Computed values

Crystal, Space group, Functional, Remark, Energy of mixing from Mo4ReS9Te and W4ReS9Te in the Cm structure [meV/atom]
Mo₂W₂ReS₉Te, "Cm, No. 8", HSEsol, doubtful: it includes the strain energy of another functional's geometry, 0.375
MoW₃ReS₉Te, "Cm, No. 8", MACE-MPA-0 (machine-learned potential), doubtful: it includes the strain energy of another functional's geometry, 5.218